| crystal | case | functional | remark | ML thickness (top atom of uncoated substrate to top atom of film, leaving out H) [angstrom] |
|---|---|---|---|---|
| clean (110) facet of NiAl | ordered monolayer of the thiol C7H8S (R-SH → RS* + ½ H2, R = benzyl), 4.33 molecules per nm², 2 per cell | rev-vdW-DF2 | this kind of calculation missed its lab check | 6.8 |
| unmodified ZrO2(001) in the monoclinic phase | ordered monolayer of the alcohol C10H5F17O (R-OH → RO* + H*, R = 1H,1H,2H,2H-perfluorodecyl, H* on a surface anion), 1.86 molecules per nm², 1 per cell | rev-vdW-DF2 | this kind of calculation missed its lab check; the reference surface relaxed to a lower form | 7.9 |